DFT results

We ran r2SCAN+rVV10 on a surface Ta atom (bonded to H and 5 N, and to B of the adsorbate; 0.6 Å below the adsorbate-free surface's top heavy atom; one of 2 alike) beside reacted B2H6 (rearranged) on bare cubic TaN(100), distorted (coverage 0.65 per nm²) (remark: the thin slab distorts; the surface is metastable, as it has a lower form; other products may be lower) and found that its bond distance R(Ta–H) is 2.00 angstrom, its smallest bonded Ta–N distance is 2.22 angstrom, its longest Ta–N bond length is 2.35 angstrom and its interatomic distance of the Ta-B bond (substrate to adsorbate) is 2.58 angstrom.